DFT results

Crystal, System, Method, Remark, Result
wurtzite gallium nitride, "nearest-neighbor As_N–Mg_Ga pair, charge 0, spin 1/2, about C3v symmetry, nucleus: Ga with 4 N at 1.93 to 2.00 Å, 4.88 Å from the atom with the most spin, mean of 3 alike", r²SCAN on HSE06 geometries, -, C_Q(⁶⁹Ga) 11.4 MHz; ∫(ρ↑ − ρ↓) dV over the atom's Voronoi cell 0.004 electrons
amorphous indium gallium zinc oxide with an atomic ratio of In:Ga:Zn = 5:1:6, "O atom (neighbours In at 2.02 Å (which has 5 O), In at 2.08 Å (5 O), In at 2.17 Å (6 O), In at 2.58 Å (6 O)), defect-free, quenched sample 6, 1 eV broadening, energy scale calibrated to ZnO's measured peak", LAK with a full core hole on r²SCAN geometries, such values missed their lab check; a learned potential made the glass, "E_onset (O K-edge, σ = 0.25 Mb) 531.17 eV; center of gravity of the O K-edge absorption from 528 to 548 eV 538.27 eV; O K-edge XAS peak position (1st of 2 peaks) 532.9 eV; energy position of oxygen K-edge XANES peak 2 of 2 539.4 eV"